With LDA, we obtain for AsGa$_2$In$_4$N$_5$ (P3m1, #156) a density of states within about 0.4 eV of the Fermi level of 0.194 states/eV per atom.